Computed values

Nb<sub>3</sub>NiSi<sub>3</sub> (Immm), helium at an interstitial site by DFT-r2SCAN => binding energy of an extra helium atom to the host lattice -2.60 eV, volume occupied by a single inserted He atom 5.7 Å³, Δμ<sub>tot</sub> of the cell upon incorporation of a single He atom 0.00 μ_B
ZrGeSi<sub>2</sub> (Cmcm), helium at an interstitial site by DFT-r2SCAN => binding energy of an extra helium atom to the host lattice -1.29 eV, volume occupied by a single inserted He atom 3.7 Å³, Δμ<sub>tot</sub> of the cell upon incorporation of a single He atom 0.00 μ_B
LaTaC<sub>2</sub> (C2/m), helium at an interstitial site by DFT-r2SCAN => binding energy of an extra helium atom to the host lattice -1.45 eV, volume occupied by a single inserted He atom 6.7 Å³, Δμ<sub>tot</sub> of the cell upon incorporation of a single He atom 0.00 μ_B
Zr<sub>3</sub>Mo<sub>2</sub>Si<sub>3</sub> (P6<sub>3</sub>/mcm), helium at an interstitial site by DFT-r2SCAN => binding energy of an extra helium atom to the host lattice -2.41 eV, volume occupied by a single inserted He atom 4.8 Å³, Δμ<sub>tot</sub> of the cell upon incorporation of a single He atom 0.00 μ_B
Ti6Ga2C5 (P-3m1), interstitial He by DFT-r2SCAN => binding energy of an extra helium atom to the host lattice -1.29 eV, volume occupied by a single inserted He atom 1.5 Å³, Δμ<sub>tot</sub> of the cell upon incorporation of a single He atom 0.00 μ_B
Ti<sub>8</sub>N<sub>5</sub> (P-4m2), helium at an interstitial site by DFT-r2SCAN => binding energy of an extra helium atom to the host lattice -3.14 eV, volume occupied by a single inserted He atom 3.8 Å³, Δμ<sub>tot</sub> of the cell upon incorporation of a single He atom 0.00 μ_B
Ti<sub>3</sub>Nb<sub>7</sub>Ge<sub>6</sub> (P-62m), helium at an interstitial site by DFT-r2SCAN => binding energy of an extra helium atom to the host lattice -1.64 eV, volume occupied by a single inserted He atom 3.3 Å³, Δμ<sub>tot</sub> of the cell upon incorporation of a single He atom -0.45 μ_B
Ti<sub>4</sub>AlGe<sub>7</sub> (I-4m2), helium at an interstitial site by DFT-r2SCAN => binding energy of an extra helium atom to the host lattice -3.25 eV, volume occupied by a single inserted He atom 13.4 Å³, Δμ<sub>tot</sub> of the cell upon incorporation of a single He atom 0.00 μ_B
ZrNb<sub>4</sub>Sn<sub>2</sub>Si (I4/mcm), helium at an interstitial site by DFT-PBEsol => binding energy of an extra helium atom to the host lattice -2.95 eV, volume occupied by a single inserted He atom 6.2 Å³, Δμ<sub>tot</sub> of the cell upon incorporation of a single He atom 0.00 μ_B
ZrCuGe<sub>2</sub> (P4/nmm), helium at an interstitial site by DFT-r2SCAN => binding energy of an extra helium atom to the host lattice -2.70 eV, volume occupied by a single inserted He atom 7.9 Å³, Δμ<sub>tot</sub> of the cell upon incorporation of a single He atom 0.00 μ_B